Calculated properties

## purple plague (space group Fm-3m, No. 225), fluorite phase, (001)[110] shear deformation with the remaining strain components free to relax
DFT (r2SCAN) results
remark: not checked against measurements; in r2SCAN an instability sets in before the peak
engineering shear strain γm corresponding to the stress maximum: 24.5 %

## CdSe (space group F-43m), in shear on (111) along [1-10], other stresses relaxed
DFT (r2SCAN) results
remark: not checked against measurements
engineering shear strain γm corresponding to the stress maximum: 35 %

## cadmium telluride (space group F-43m, No. 216), sheared along [1-10] on (110), cell otherwise free to relax
DFT (PBEsol) results
remark: not checked against measurements; in r2SCAN an instability sets in before the peak
engineering shear strain γm corresponding to the stress maximum: 56 %

## scandium nitride (space group Fm-3m, No. 225), sheared along [11-2] on (111), cell otherwise free to relax
DFT (PBEsol) results
remark: not checked against measurements; in r2SCAN an instability sets in before the peak
engineering shear strain γm corresponding to the stress maximum: 42 %

## RhAl (space group Pm-3m), in shear on (110) along [1-11], other stresses relaxed
DFT (r2SCAN) results
remark: not checked against measurements
engineering shear strain γm corresponding to the stress maximum: 28 %

## ZnTe (space group F-43m), in shear on (111) along [1-10], other stresses relaxed
RPBE results
remark: not checked against measurements; another distortion may set in much earlier
engineering shear strain γm corresponding to the stress maximum: 38.5 %

## tungsten diselenide (space group P6_3/mmc, No. 194), 2H, relaxed (pure) shear in the (10-10)[-12-10] system
optB88-vdW results
remark: not checked against measurements
engineering shear strain γm corresponding to the stress maximum: 21 %

## molybdenum phosphide (space group P-6m2, No. 187), WC prototype, fully relaxed shear in the (0001)[2-1-10] slip system
DFT (PBEsol) results
remark: not checked against measurements; in r2SCAN an instability sets in before the peak
engineering shear strain γm corresponding to the stress maximum: 28 %